Calculated properties

r2SCAN run on TiTa₄Se₈ (titanium tantalum selenide) (#194) finished: electrons per atom (filled shells, Ti 3d) = 2.8, band centre from the Fermi level (filled shells, Ti 3d) = -2.32 eV, electrons per atom (filled shells, Ta 5d) = 4.0, band centre from the Fermi level (filled shells, Ta 5d) = -2.88 eV, electrons per atom (filled shells, Se 4p) = 4.4, band centre from the Fermi level (filled shells, Se 4p) = -3.80 eV
r²SCAN+rVV10 run on W₃MoTe₆Se₂ (#156) finished: energy above hull = 42 meV/atom, cohesive energy = 4.55 eV/atom, density = 8.94 g/cm³, formation energy with spin-orbit coupling = -0.222 eV/atom
r2SCAN run on Y6BSe5 (C2/m) finished: electrons per atom (filled shells, Y 4d) = 2.0, electrons per atom (filled shells, B 2p) = 2.7, band centre from the Fermi level (filled shells, B 2p) = -1.68 eV, electrons per atom (filled shells, Se 4p) = 4.7, band centre from the Fermi level (filled shells, Se 4p) = -4.85 eV
r2SCAN run on Ca2MnS3 (Pnma) finished: field gradient Vzz (Mn) = -1.53 ×10²¹ V/m², field gradient's asymmetry (Mn) = 0.60, quadrupole coupling size (Mn) = 12.2 MHz, highest NQR line (Mn) = 3.44 MHz
r2SCAN run on V-Ga-Al compound VGaAl₂ (#139) finished: states at the Fermi level = 0.13 per eV per atom
r2SCAN run on Pb2Zn3(PO4)2(TeO3)2 (P21/c) finished: nearest neighbours (P–O) = 1.53 Å, nearest neighbours (Te–O) = 1.90 Å, nearest neighbours (Zn–O) = 1.93 Å, nearest neighbours (Pb–O) = 2.44 Å
r²SCAN+U run on LuNi₂O₄ (lutetium nickel oxide) (#227) (remark: elastically unstable) finished: density = 7.45 g/cm³
r2SCAN run on Y-Ni-Zn compound YNi₂Zn₂ (#139) finished: reflectance (450 nm) = 53 %, reflectance (550 nm) = 57 %, reflectance (633 nm) = 63 %, reflectance (650 nm) = 64 %
r2SCAN run on GdCu₃(OH)₆Cl₃ (#164) finished: nearest neighbours (O–H) = 0.98 Å, nearest neighbours (Cu–O) = 1.97 Å, nearest neighbours (H–Cl) = 2.33 Å, nearest neighbours (Gd–O) = 2.40 Å
r2SCAN run on Y-Ir-Sn compound Y₄IrSn₃ (#25) (remark: metallic, and in good metals electrons carry most of the heat) finished: bulk over shear modulus = 2.20, longitudinal sound speed = 4.11 km/s, transverse sound speed = 2.19 km/s, mean sound speed = 2.44 km/s, Debye temperature = 245 K, minimum lattice thermal conductivity = 0.54 W/(m K)
r2SCAN run on CuAl₂(P₂O₇)₂ (#14) finished: electron density of states mass = 18 m_e, effective density of conduction states at 300 K = 1.9e+21 per cm³, distance to the next conduction band of its spin = 3.80 eV, hole mass = 9.1 m_e, hole density of states mass = 6.6 m_e, effective density of valence states at 300 K = 4.3e+20 per cm³
r2SCAN run on Pt-Cu-Au compound PtCu₂Au₅ (#55) finished: states at the Fermi level = 0.29 per eV per atom